Computed values

Crystal  System  Theory  Remark  Sm solution energy with bixbyite Sm2O3 as source and monoclinic HfO2 as sink [eV per Sm]
Pca2_1 HfO2 (100) slab in vacuum (6 cation layers)  polar axis c, 1×2 cell, bare, doped with 2 Sm for Hf and 1 O vacancy per 51 Å² cell, dopants in the outermost cation layer  one-shot HSE06 on r²SCAN+rVV10 orbitals and geometries  not checked against measurements; the doped film is only metastable  0.016